| Crystal | Symmetry | Functional | Incompressibility [GPa] |
|---|---|---|---|
| Ba3Ir4Zn2 | C2/m | r2SCAN | 79 |
| cadmium dolomite (MgCdC<sub>2</sub>O<sub>6</sub>) | - | r2SCAN | 112 |
| ThCr2Si2-type Co<sub>2</sub>ScSi<sub>2</sub> | - | r2SCAN | 172 |
| LaBi2O4I | P4/mmm | r2SCAN | 66 |
| Zn<sub>2</sub>Au<sub>4</sub>AgSi | No. 166 | r2SCAN | 107 |
| Y2Ni7Al12 | P-6 | r2SCAN | 127 |
| Zn3Fe2Al4O12 | C2/m | r2SCAN+U | 201 |
| Ga<sub>2</sub>AuPdBa | No. 129 | r2SCAN | 69 |
| W<sub>2</sub>TaB<sub>4</sub> | No. 71 | r2SCAN | 345 |
| Zn<sub>2</sub>B<sub>2</sub>O<sub>5</sub> | No. 2 | r2SCAN | 136 |
| Nb4GaB | P4/mcc | r2SCAN | 197 |
| RuCoSc<sub>2</sub> | No. 225 | r2SCAN | 115 |